First-principles data

crystal, space group, system, method, remark, result
TaAs2, "I4/mmm, #139", "(100)-oriented surface, 10.2 Å thick layer", PET-OMat-S (machine-learned potential), -, surface energy 1.17 J/m²
Cs2YbCl4, "I4/mmm, #139", "V_Cl (q = 0) center (next to 1 Yb), 35-atom supercell", SOGGA, 4f moments left out, net spin moment of the cell 1 μB; largest spin moment on one atom 0.093 μB
CaPdO3, P6322, "neutral O vacancy, 30-atom cell, from the pure elements", PBEsol, -, formation energy 2.28 eV
LaIn3Bi2, "C2/c, #15", "(001)-oriented surface, 18.4 Å thick layer", r2SCAN+SOC, doubtful: it includes the strain energy of another functional's geometry, surface energy 0.28 J/m²
CaScNi2Al4, Amm2, "(010) surface, 8.0 Å film", r2SCAN, -, work function 4.02 eV
CsPdBr3, C2/c, -, N12, -, mean electron effective mass 0.90 electron masses
In5Ga3Se7S, "P1, #1", "Se_i (q = 0) center, 32-atom supercell", HSE06+D3(BJ), -, calculated widest gap near the Fermi level 1.273 eV; calculated gap between filled and empty levels 1.273 eV
VWGeSi3, "Amm2, #38", -, PBEsol, -, lattice constant a 4.508 Å; lattice constant b 4.524 Å; lattice constant c 7.891 Å; density 8.083 g/cm³; mean distance to the nearest neighbour 2.591 Å; shortest distance between two atoms 2.581 Å